First-principles data

1. Be11CP6 (R3): DFT (r2SCAN) formation energy per atom -0.27 eV/atom
2. Ni$_{6}$O$_{7}$ (C2/m): r2SCAN+U formation energy per atom -1.08 eV/atom
3. AgMnO$_{2}$ (C2/m): r2SCAN+U+rVV10 formation energy per atom -1.39 eV/atom
4. LiSi$_{3}$Sr$_{2}$ (Fmmm): DFT-PBE formation energy per atom -0.45 eV/atom
5. Tm$_{2}$S$_{3}$ (thulium(III) sulfide) (P6$_{3}$22): DFT (r2SCAN) formation energy per atom -2.28 eV/atom
6. CoCs$_{4}$IO$_{2}$ (Cmmm): DFT (r2SCAN) formation energy per atom -1.32 eV/atom
7. F$_{7}$KSc$_{2}$ (Cmmm): DFT (r2SCAN) formation energy per atom -4.02 eV/atom
8. Ca2NiSi2 (C2/m), no spin: DFT (r2SCAN) formation energy per atom -0.55 eV/atom
9. AlH$_{6}$LiMg (P2$_{1}$): DFT (r2SCAN) formation energy per atom -0.19 eV/atom; vs measured: AlH6LiMg (P321): formation enthalpy = -186.4 kJ/mol
10. Ni2AlSi (P21): DFT-PBE formation energy per atom -0.57 eV/atom
11. I$_{5}$MnW (C2/m): r2SCAN+U+rVV10 formation energy per atom -0.45 eV/atom
12. C$_{4}$STa$_{5}$ (R$\bar{3}$m): r2SCAN+rVV10 formation energy per atom -0.79 eV/atom
13. LiZnPS4 (I-4): DFT (r2SCAN) formation energy per atom -0.79 eV/atom
14. claudetite (arsenic trioxide): DFT (LDA) formation energy per atom -1.41 eV/atom; vs measured: formation enthalpy = -313 kcal/mol for As4O6 (monoclinic, 298 K)
15. AlRbSi (P4/nmm): r2SCAN+rVV10 formation energy per atom -0.13 eV/atom
16. BrLuTe (Pmmn): r2SCAN+rVV10 formation energy per atom -1.75 eV/atom
17. CdMoBr6 (C2): r2SCAN+rVV10 formation energy per atom -0.79 eV/atom
18. Co$_{4}$GaMn$_{2}$Si (P4/mmm): DFT (r2SCAN) formation energy per atom -0.37 eV/atom
19. Be$_{2}$N$_{2}$Na (I4/mcm): DFT (r2SCAN) formation energy per atom -0.56 eV/atom
20. Zn3Se3·8H2O (Imm2): r2SCAN+rVV10 formation energy per atom -0.99 eV/atom
21. AgKS (Cmcm): DFT (r2SCAN) formation energy per atom -0.80 eV/atom
22. F$_{6}$InMo (R$\bar{3}$): r2SCAN+U formation energy per atom -2.81 eV/atom
23. Cu$_{2}$Ge$_{2}$LaY (P$\bar{3}$m1): DFT (r2SCAN) formation energy per atom -0.76 eV/atom
24. CuGa$_{2}$LaMn (I$\bar{4}$m2): DFT (r2SCAN) formation energy per atom -0.45 eV/atom